{"formula": "(0001) corundum-type diindium trioxide surface", "case": "7.3 Å film", "xc": "WC", "electron affinity [eV]": 5.53, "expt.": "In2O3 (Ia-3): electron affinity = 4.5 eV"}
{"formula": "(0 1 0) Ga2Al3P4As surface", "sg": "Imm2", "case": "3.9 Å film", "xc": "PBEsol", "electron affinity [eV]": 3.81}
{"formula": "(1 1 0) zinc telluride surface", "sg": "F-43m", "case": "17.1 Å film", "xc": "optB86b-vdW", "electron affinity [eV]": 3.81, "expt.": "ZnTe (F-43m): electron affinity = 3.5 eV (approximate value)"}
{"formula": "(3 1 1) K2Pt surface", "sg": "Fm-3m", "case": "11.3 Å film", "xc": "HISS", "electron affinity [eV]": 2.04}
{"formula": "Sn3Ge2Se10", "sg": "C2/m", "case": "2D form, 1 layer", "xc": "PBEsol+D3(BJ)", "electron affinity [eV]": 5.38}
{"formula": "RbTmO2", "sg": "R-3m", "case": "(11-20) surface, 3.4 Å film", "xc": "r2SCAN", "electron affinity [eV]": 2.22}
{"formula": "(0 1 0) BeZnS2 surface", "sg": "Pmc21", "case": "12.5 Å film", "xc": "r2SCAN+D3(BJ)", "electron affinity [eV]": 2.65}
{"formula": "(11-20) MgCdSTe surface", "sg": "R3m", "case": "6.5 Å film", "xc": "HSE06", "electron affinity [eV]": 3.35}
{"formula": "(11-20) InAl3P2Sb2 surface", "sg": "P3m1", "case": "8.3 Å film", "xc": "HSE06", "electron affinity [eV]": 3.64}
{"formula": "(1 0 0) Zn3SSeTe surface", "sg": "Imm2", "case": "4.0 Å film", "xc": "PBEsol", "electron affinity [eV]": 3.30}
{"formula": "(0 1 0) RbHgF2Br surface", "sg": "P21/m", "case": "4.8 Å film", "xc": "LDA", "electron affinity [eV]": 3.75}
{"formula": "PbZnTe2", "sg": "P3m1", "case": "2D form, 2 layers", "xc": "HSE06+D3", "remark": "doubtful", "electron affinity [eV]": 4.14}
{"formula": "(0 1 0) Cd2HgTe3 surface", "sg": "Imm2", "case": "6.9 Å film", "xc": "r2SCAN+D3(BJ)-ATM", "electron affinity [eV]": 3.68}
{"formula": "(11-20) Cd2Zn2S3Se surface", "sg": "R3m", "case": "6.0 Å film", "xc": "HISS", "electron affinity [eV]": 3.50}
{"formula": "(1 1 0) MgCuP surface", "sg": "F-43m", "case": "4.1 Å film", "xc": "N12-SX", "electron affinity [eV]": 2.45}
{"formula": "Rb2NaMnF6", "sg": "I4/mmm", "case": "(100) surface, 11.7 Å film", "xc": "HISS", "electron affinity [eV]": 3.28}
{"formula": "B2PSb", "sg": "R3m", "case": "(11-20) surface, 6.9 Å film", "xc": "HSE06", "electron affinity [eV]": 4.48}
{"formula": "(0 1 0) InSb3Se6 surface", "sg": "P21/m", "case": "8.2 Å film", "xc": "optB86b-vdW", "electron affinity [eV]": 4.21}
{"formula": "LuBiO4", "sg": "C2/c", "case": "(010) surface, 5.5 Å film", "xc": "PBEsol", "electron affinity [eV]": 5.99}
{"formula": "(0 1 0) Ti2HgBr4 surface", "sg": "C2/m", "case": "6.9 Å film", "xc": "r2SCAN", "electron affinity [eV]": 4.02}
{"formula": "AgCuIn2Te4", "sg": "I-42m", "case": "(100) surface, 9.5 Å film", "xc": "HSE06", "electron affinity [eV]": 4.65}
{"formula": "CsVS3", "case": "film, in (100) orientation,, about 10 Å thick (on the ordered crystal's own axes)", "xc": "PBEsol", "electron affinity [eV]": 4.09}
{"formula": "(1 1 0) CdSbO2Cl surface", "sg": "P21/m", "case": "6.6 Å film", "xc": "SG4", "electron affinity [eV]": 3.70}
{"formula": "(11-20) ScInSe2 surface", "sg": "R3m", "case": "5.7 Å film", "xc": "HSE06", "electron affinity [eV]": 3.45}